DFT results

Zr3Al3C5 (space group P63/mmc) by r2SCAN meta-GGA => atomic volume 12.2 A^3/atom
L-antimony(III) oxyfluoride(201) by r2SCAN+rVV10 => γ_surf 0.30 J/m²
Au1 Cl3 Cs4(104) (space group P4/mmm, tetragonal) by r2SCAN+rVV10 => non-dissociative H2 adsorption energy E_ads with the chosen functional -0.10 eV
Al1 Os1 Sc2 (space group P4/mmm, tetragonal) by r2SCAN meta-GGA => atomic volume 17.9 A^3/atom
orthorhombic perovskite LaTmO3 by r2SCAN meta-GGA => H2O adsorption energy using the regularized-restored SCAN (r²SCAN) functional -0.96 eV
CuCd2GaSe4 (space group I-42m) by r2SCAN+rVV10 => bulk elastic modulus 62 GPa
C54-titanium disilicide by r2SCAN meta-GGA => area-weighted mean surface energy from the Wulff construction 1.754 J/m², fraction of the Wulff shape covered by the predominant {hkl} family 57 %, flatness of the equilibrium crystal habit 1.16, elongation of the equilibrium crystal shape 1.08, sphericity of the equilibrium crystal shape 0.94, E_f of a 5 nm nanoparticle -0.330 eV/atom
BaMn2Si2 (space group I4/mmm) by r2SCAN meta-GGA => bulk elastic modulus 62 GPa
Cu3BeS4 (space group I-42m), (110) surface by RPBE => DFT-RPBE adsorption energy Ead of molecularly adsorbed H2O -0.70 eV
HfTi7(CO3)16 (space group P-1) by r2SCANh => atomic volume 11.8 A^3/atom
moganite (silica), substitutional Sb impurity at the Si site by the study of a defect (r2SCAN, along one configuration coordinate) => FWHM of the defect emission band at 300 K 0.93 eV, Huang-Rhys factor of the defect 17.3
C2 Ga1 V4 (space group Cmcm, orthorhombic), compare: mixture by LDA against the same mixture relaxed again => LDA energy relative to the mixture of competing phases 53 meV atom⁻¹